Computed values

PBEsol run on tetragonal ThOTe (#129), temperature: 600, doping: 20 finished: conductivity mass with 10²⁰ electrons per cm³ at 600 K = 0.38 mₑ, complexity factor with 10²⁰ electrons per cm³ at 600 K = 1.7, conductivity mass with 10²⁰ holes per cm³ at 600 K = 0.43 mₑ, complexity factor with 10²⁰ holes per cm³ at 600 K = 1.3, two-signed Seebeck coefficient at 600 K = 1 μV/K